r²SCAN run on Ti₃Cu₄Ga₂ (space group No. 12) finished: total magnetic moment per atom = 0.00 μ_B/atom
r²SCAN run on MgNi₁₅Ge₄ (space group No. 123) finished: E_form = -0.20 eV atom⁻¹
r2SCAN+rVV10 shifted to the HSE06 gap run on Cs₃MoSe₃ (space group No. 12) finished: calculated onset energy in excess of the band gap E_g = 0.17 eV, direct-transition absorption onset at α = 10 × 10⁴ cm⁻¹ = 1.88 eV, optical absorption coefficient for vertical transitions at a wavelength of 589 nm = 3.6 per μm, theoretical maximum power conversion efficiency of a 0.5 μm thick solar cell from direct absorption = 21.4 %
r2SCAN+rVV10 run on C3H4N6O (space group P21/c) finished: electron occupation of the 2p subshell per nitrogen atom = 3.0, centroid of the occupied N 2p PDOS (E_VBM = 0) = -4.75 eV
r²SCAN run on Cu₃Al₂Se₆ (space group No. 122) finished: elastic stiffness C11 = 57.7 GPa, elastic stiffness C12 = 42.5 GPa, elastic stiffness C13 = 36.6 GPa, elastic stiffness C33 = 58.4 GPa, elastic stiffness C44 = 20.7 GPa, elastic stiffness C66 = 30.3 GPa
r²SCAN run on EuPdAu₄ (space group No. 160) finished: absolute local spin moment on Eu including SOC = 6.70 μ_B, total spin moment (SOC included) = 6.81 μB per formula unit
r²SCAN run on Rh₃AuGa₂ (space group No. 123) finished: electric field gradient V_zz at Ga = 0.26 ×10²¹ V/m², η_Q(Ga) = 0.00, Ga quadrupolar coupling magnitude = 1.06 MHz, frequency of the uppermost Ga NQR line = 0.528 MHz
r²SCAN run on Li₂HgAlF₈ (space group No. 65) finished: E_form = -2.76 eV atom⁻¹
r²SCAN run on Mg₅CuAu₆ (space group No. 71) finished: volume = 16.9 Å3/atom
r2SCAN+rVV10 run on ZrGeF6 (space group P2/c) finished: E_above_hull = 18 meV/atom, cohesive energy = 5.29 eV atom⁻¹, crystallographic density D_x = 4.43 g/cm^3
r²SCAN run on La8GaGe2 (space group C2/m) finished: Bader partial charge averaged over La sites = 0.69 e, Bader partial charge averaged over Ga sites = -1.77 e, Bader partial charge averaged over Ge sites = -1.89 e
r²SCAN run on BaNiGa (space group No. 198) finished: bulk modulus K = 50 GPa